{"compound": "ordered Li₂Mg₀.₅Zn₀.₅Pt", "space_group": "P4̄m2", "method": "r²SCAN", "bare intraband plasma frequency ħω_p [eV]": 5.27, "minimum Drude plasma frequency over polarization directions [eV]": 5.01, "lowest volume plasmon energy Ep [eV]": 7.02, "−ε′/ε″ (633 nm)": 1.1, "percentage of solar radiation absorbed by an opaque slab [%]": 28, "visible light transmission (VLT) through a 10 nm film [%]": 35}
{"compound": "Pd8SbAs2", "space_group": "C2/m", "method": "r²SCAN", "bare intraband plasma frequency ħω_p [eV]": 4.29, "minimum Drude plasma frequency over polarization directions [eV]": 3.43, "lowest volume plasmon energy Ep [eV]": 16.65, "−ε′/ε″ (633 nm)": 0.15, "percentage of solar radiation absorbed by an opaque slab [%]": 42, "visible light transmission (VLT) through a 10 nm film [%]": 30}
{"compound": "Ca₂Ag₃", "space_group": "Cmce", "method": "r²SCAN", "bare intraband plasma frequency ħω_p [eV]": 4.70, "minimum Drude plasma frequency over polarization directions [eV]": 3.85, "lowest volume plasmon energy Ep [eV]": 3.54, "transparency window width above the plasmon energy [eV]": 0.00, "−ε′/ε″ (633 nm)": 1.7, "percentage of solar radiation absorbed by an opaque slab [%]": 23}
{"compound": "PdAgAu₄", "space_group": "C2/m", "method": "r²SCAN", "bare intraband plasma frequency ħω_p [eV]": 7.37, "minimum Drude plasma frequency over polarization directions [eV]": 6.82, "−ε′/ε″ (633 nm)": 0.77, "percentage of solar radiation absorbed by an opaque slab [%]": 28, "visible light transmission (VLT) through a 10 nm film [%]": 35, "width of the hyperbolic frequency range [eV]": 0.00}
{"compound": "Hf₃AgN", "space_group": "Cmcm", "method": "r²SCAN", "bare intraband plasma frequency ħω_p [eV]": 3.31, "minimum Drude plasma frequency over polarization directions [eV]": 2.59, "lowest volume plasmon energy Ep [eV]": 15.35, "percentage of solar radiation absorbed by an opaque slab [%]": 48, "visible light transmission (VLT) through a 10 nm film [%]": 24, "width of the hyperbolic frequency range [eV]": 0.00}
{"compound": "BaSr2In4", "space_group": "Immm", "method": "r²SCAN", "bare intraband plasma frequency ħω_p [eV]": 3.61, "minimum Drude plasma frequency over polarization directions [eV]": 1.77, "lowest volume plasmon energy Ep [eV]": 10.25, "−ε′/ε″ (633 nm)": 0.23, "percentage of solar radiation absorbed by an opaque slab [%]": 43, "visible light transmission (VLT) through a 10 nm film [%]": 30}
{"compound": "LaRhIrSnP", "space_group": "P4/nmm", "method": "r²SCAN", "bare intraband plasma frequency ħω_p [eV]": 3.58, "minimum Drude plasma frequency over polarization directions [eV]": 2.54, "lowest volume plasmon energy Ep [eV]": 15.41, "percentage of solar radiation absorbed by an opaque slab [%]": 49, "visible light transmission (VLT) through a 10 nm film [%]": 26, "width of the hyperbolic frequency range [eV]": 0.00}
{"compound": "Mg₃ZnGa₃Ge₂", "space_group": "P6̄2m", "method": "r²SCAN", "bare intraband plasma frequency ħω_p [eV]": 5.63, "minimum Drude plasma frequency over polarization directions [eV]": 5.56, "lowest volume plasmon energy Ep [eV]": 14.29, "−ε′/ε″ (633 nm)": 0.19, "percentage of solar radiation absorbed by an opaque slab [%]": 33, "visible light transmission (VLT) through a 10 nm film [%]": 9}
{"compound": "SrPdAl₂", "space_group": "Cmcm", "method": "r²SCAN", "bare intraband plasma frequency ħω_p [eV]": 4.53, "minimum Drude plasma frequency over polarization directions [eV]": 3.59, "lowest volume plasmon energy Ep [eV]": 12.34, "−ε′/ε″ (633 nm)": 0.60, "percentage of solar radiation absorbed by an opaque slab [%]": 40, "visible light transmission (VLT) through a 10 nm film [%]": 46}
{"compound": "Ta₃FeB₇", "space_group": "Cmcm", "method": "r²SCAN", "bare intraband plasma frequency ħω_p [eV]": 3.55, "minimum Drude plasma frequency over polarization directions [eV]": 3.25, "−ε′/ε″ (633 nm)": 0.19, "percentage of solar radiation absorbed by an opaque slab [%]": 37, "visible light transmission (VLT) through a 10 nm film [%]": 19, "width of the hyperbolic frequency range [eV]": 0.00}
{"compound": "BaHfPt", "space_group": "P4/nmm", "method": "r²SCAN", "bare intraband plasma frequency ħω_p [eV]": 3.54, "minimum Drude plasma frequency over polarization directions [eV]": 3.18, "lowest volume plasmon energy Ep [eV]": 6.12, "−ε′/ε″ (633 nm)": 0.01, "percentage of solar radiation absorbed by an opaque slab [%]": 53, "visible light transmission (VLT) through a 10 nm film [%]": 38}
{"compound": "V₃WIr₄", "space_group": "Cmmm", "method": "r²SCAN", "bare intraband plasma frequency ħω_p [eV]": 5.32, "minimum Drude plasma frequency over polarization directions [eV]": 4.35, "percentage of solar radiation absorbed by an opaque slab [%]": 37, "visible light transmission (VLT) through a 10 nm film [%]": 11, "width of the hyperbolic frequency range [eV]": 0.00, "mean imaginary part of the interband dielectric function from 800 to 2500 nm": 42}